First-principles data

Within DFT (r2SCAN), Cl6 Li2 U1 (space group P-31m) is found to have a density ρ of 3.62 g/cm3, an energy relative to competing phases of 12 meV atom⁻¹ and a cohesive energy (E_coh) of 3.93 eV/atom.